Computed values

| Formula | Space group | Case | Theory | Result |
|---|---|---|---|---|
| monoclinic ZrTa3N6 | P21/m | (10-2) surface plane | DFT (r2SCAN) | surface energy per unit area 1.49 J m⁻² |
| triclinic Al8OsW11O48 | P1 | start: r²SCAN | GW (G0W0@r²SCAN) | calculated band gap 4.01 eV |
| Bi8S3 | R-3m | - | r²SCAN+rVV10 | net spin moment 0.00 Bohr magnetons per atom |
| BeCr2O4 | Pnma | - | hybrid DFT (HSE06) | heat of formation -2.52 eV atom⁻¹ |
| orthorhombic AuTaWO6 | C2221 | - | DFT (r2SCAN) | cell volume per atom 13.6 Å³/atom |
| rhombohedral Al3Cr4TiO12 | R-3 | - | DFT (r2SCAN) | net spin moment 0.00 Bohr magnetons per atom |
| tetragonal Ta4Nb4NiBeSi2 | P4 | - | DFT (r2SCAN) | average energy of a set of vacancies 3.24 eV |
| trigonal LuW2SiS7 | P312 | - | HSE06+D3 | calculated smallest direct band-gap energy E_g,dir 1.48 eV; calculated band-gap energy (incl. SOC) 1.21 eV; theoretical density 6.07 g/cm³; energy above the convex hull of competing phases 58 meV atom⁻¹ |